DFT results

crystal  space group  case  theory  remark  result
orthorhombic CoFeNNiZn  Pmmm  -  PET-OMat-S (machine-learned potential)  -  volume 11 Å³/atom
rhombohedral CuIn6Ni2Pd3  R-3  -  DFT-PBEsol  -  density of states within about 0.4 eV of the Fermi level 0.426 states/eV per atom
rhombohedral NiSi2Y  R-3m  -  DFT (r2SCAN)  -  lattice constant a 3.858 Å; lattice constant c 15.30 Å; density 5.147 g/cm³; mean distance to the nearest neighbour 2.473 Å
tetragonal Ag4Nb  I4/m  -  hybrid DFT (HSE06)  -  density of states within about 0.2 eV of the Fermi level 0.701 states/eV per atom; shear modulus (Hill average) 32.47 GPa; Young's modulus (Hill average) 89.27 GPa; elastic constant C11 152.8 GPa; elastic constant C12 93.57 GPa; elastic constant C13 106.2 GPa
tetragonal Ag4GeZn4  I4/mmm  -  HISS  -  volume 16 Å³/atom
orthorhombic AlCu4Mo  Cmmm  -  MS-PBEl  -  volume 13 Å³/atom
ScInW2N6  Pm  -3% biaxial strain in the (100) plane, other dimensions held  DFT-PBEsol  -  calculated band gap 1.4 eV
ZrTaP  P-62m  -  DFT-PBEsol  without LO-TO splitting  top optical phonon 420 cm-1
monoclinic AlO4V  P2/c  -  PET-MAD-S 1.6 (machine-learned potential)  -  volume 9 Å³/atom
orthorhombic AlGaIr4Y2Zr2  C222  -  DFT (r2SCAN)  -  density 10.27 g/cm³; mean distance to the nearest neighbour 2.714 Å; lattice constant a 5.796 Å; lattice constant b 11.79 Å; lattice constant c 5.799 Å; mean distance from Al to its 8 nearest neighbours 2.756 Å
tetragonal Al3Co2Ru  P4/mmm  -  DFT (r2SCAN)  -  volume 12 Å³/atom
Cu2Au  Immm  -  DFT-PBEsol  -  phonon-limited resistivity at 300 K 3 μΩ cm